Calculated properties

| Crystal | Symmetry | Theory | Result |
|---|---|---|---|
| rhombohedral Ba2GaWO6 | No. 166 | r2SCAN+U | tungsten 5d occupation number per atom 3.2; mean energy of the filled tungsten 5d states measured from the valence band edge -5.45 eV; oxygen 2p occupation number per atom 5.0; mean energy of the filled oxygen 2p states measured from the valence band edge -4.32 eV |
| Sr2NiFeO6 | Fm-3m | r2SCAN+U | bulk elastic modulus 146 GPa |